DFT (r2SCAN) run on MnFe5 (Amm2), interstitial B finished: binding energy of one added B atom = 0.02 eV, volume that one added B atom takes up = 5.1 Å³, change of the cell's net moment with one B atom added = -1.8 μB
DFT (r2SCAN) run on orthorhombic Hf5Ge4 (Pnma), boron interstitial defect finished: binding energy of one added B atom = -1.03 eV, volume that one added B atom takes up = 10.6 Å³, change of the cell's net moment with one B atom added = 0.00 μB
DFT (r2SCAN) run on Hf6N5 (C2/m), interstitial B finished: binding energy of one added B atom = 1.60 eV, volume that one added B atom takes up = 5.1 Å³, change of the cell's net moment with one B atom added = 0.00 μB
DFT (r2SCAN) run on cubic Zn3Mo3N (Fd-3m), boron interstitial defect finished: binding energy of one added B atom = -0.74 eV, volume that one added B atom takes up = 7.4 Å³, change of the cell's net moment with one B atom added = 0.00 μB
DFT (r2SCAN) run on tetragonal InPd7 (I4/mmm), boron interstitial defect finished: binding energy of one added B atom = 1.27 eV, volume that one added B atom takes up = 9.1 Å³, change of the cell's net moment with one B atom added = 0.00 μB
DFT (r2SCAN) run on Hf4TaN4 (I4/m), interstitial B finished: binding energy of one added B atom = 1.42 eV, volume that one added B atom takes up = 5.2 Å³, change of the cell's net moment with one B atom added = 0.00 μB
DFT (r2SCAN) run on hexagonal Pt3Pd2La (P6/mmm), boron interstitial defect finished: binding energy of one added B atom = -0.83 eV, volume that one added B atom takes up = 3.5 Å³, change of the cell's net moment with one B atom added = 0.00 μB
DFT (r2SCAN) run on monoclinic V5TaC4 (C2/m), boron interstitial defect finished: binding energy of one added B atom = 0.94 eV, volume that one added B atom takes up = 5.6 Å³, change of the cell's net moment with one B atom added = 0.00 μB
DFT (r2SCAN) run on triclinic Ge5Si11 (P1), boron interstitial defect (remark: with the framework broken) finished: binding energy of one added B atom = -3.74 eV
DFT (r2SCAN) run on wurtzite gallium mononitride (P63mc), boron interstitial defect (remark: with the framework broken) finished: binding energy of one added B atom = -5.63 eV
DFT (r2SCAN) run on IrGe (Pnma), interstitial B (remark: in a cell of 16 atoms) finished: binding energy of one added B atom = -0.36 eV, volume that one added B atom takes up = 8.8 Å³
DFT (r2SCAN) run on tetragonal ZnRu2Sc3 (P4/mmm), boron interstitial defect finished: binding energy of one added B atom = -0.43 eV, volume that one added B atom takes up = 13.9 Å³, change of the cell's net moment with one B atom added = 0.00 μB
DFT (r2SCAN) run on hexagonal Ti3SiN2 (P63/mmc), boron interstitial defect finished: binding energy of one added B atom = -0.76 eV, volume that one added B atom takes up = 3.3 Å³, change of the cell's net moment with one B atom added = 0.00 μB
r2SCAN+rVV10 run on trigonal Y3As2Te (P-3m1), boron interstitial defect finished: binding energy of one added B atom = -3.16 eV, volume that one added B atom takes up = 8.4 Å³, change of the cell's net moment with one B atom added = 0.00 μB
DFT (r2SCAN) run on monoclinic ZrHf3N (Cm), boron interstitial defect finished: binding energy of one added B atom = 0.60 eV, volume that one added B atom takes up = 7.1 Å³, change of the cell's net moment with one B atom added = 0.00 μB
r2SCAN+rVV10 run on monoclinic CdHg2Te3 (Cc), boron interstitial defect finished: binding energy of one added B atom = -2.89 eV, volume that one added B atom takes up = 4.9 Å³, change of the cell's net moment with one B atom added = 0.00 μB
DFT (r2SCAN) run on orthorhombic Ir2Fe (Immm), boron interstitial defect finished: binding energy of one added B atom = -0.48 eV, volume that one added B atom takes up = 9.0 Å³, change of the cell's net moment with one B atom added = 1.49 μB
SCAN run on triclinic Hf7SiO16 (P1), boron interstitial defect (remark: may include the filling of a band) finished: binding energy of one added B atom = -1.96 eV
DFT (r2SCAN) run on orthorhombic Ni4Sc5Si6 (Immm), boron interstitial defect finished: binding energy of one added B atom = -1.29 eV, volume that one added B atom takes up = 3.0 Å³, change of the cell's net moment with one B atom added = 0.00 μB
DFT (r2SCAN) run on BaSiO3 (P212121), interstitial B (remark: with the framework broken) finished: binding energy of one added B atom = -3.33 eV
DFT (r2SCAN) run on Zr2V2C3 (C2/m), interstitial B finished: binding energy of one added B atom = -0.24 eV, volume that one added B atom takes up = 4.1 Å³, change of the cell's net moment with one B atom added = 0.00 μB
DFT (r2SCAN) run on YAl3N4 (Cm), interstitial B (remark: with the framework broken) finished: binding energy of one added B atom = -2.30 eV
DFT (r2SCAN) run on orthorhombic AlZr4C2 (Cmcm), boron interstitial defect finished: binding energy of one added B atom = -0.96 eV, volume that one added B atom takes up = 6.5 Å³, change of the cell's net moment with one B atom added = 0.00 μB
DFT (r2SCAN) run on triclinic Pt13B2 (P-1), native boron interstitial (remark: with the framework broken) finished: binding energy of one added B atom = 1.16 eV